Task: estimate the TASK result for an S-decorated As vacancy near the Al$_2$O$_3$ interface on the As-terminated In$_{0.5}$Ga$_{0.5}$As(001) surface (1.1 Å deep in In$_{0.5}$Ga$_{0.5}$As, interface 1, top As-terminated In$_{0.5}$Ga$_{0.5}$As(001)/Al$_2$O$_3$ interface) (remark: one site in one model; shallow levels aren't counted).
Answer: thermodynamically stable charge state for all Fermi levels in the In$_{0.5}$Ga$_{0.5}$As gap 1 e